crystal  symmetry  method  barium p-band centre (occupied states only) [eV]
cubic BaF2  Fm-3m  DFT (r2SCAN)  -8.04